## orthorhombic (Pca2_1) Hf0.5Zr0.5O2(001) ferroelectric capacitor with Mo(110) electrodes at zero bias, 8 cation planes thick, ordered alloy, bcc Mo strained to fit the film, abrupt single-domain model, polarization counted from cubic fluorite, with Al in place of the metal of the electrode's first plane at its top interface, polarized toward the top interface, at the interface that the polarization points away from
r2SCAN+rVV10 results
remark: not checked against measurements
areal density of contacts from the film's O to the electrode's Mo: 18.9 per nm²
shortest length of contacts from the film's O to the electrode's Mo: 2.08 Å
mean length of contacts from the film's O to the electrode's Mo: 2.19 Å
areal density of contacts from the film's Hf to the electrode's Mo: 12.6 per nm²
shortest length of contacts from the film's Hf to the electrode's Mo: 2.93 Å
mean length of contacts from the film's Hf to the electrode's Mo: 3.39 Å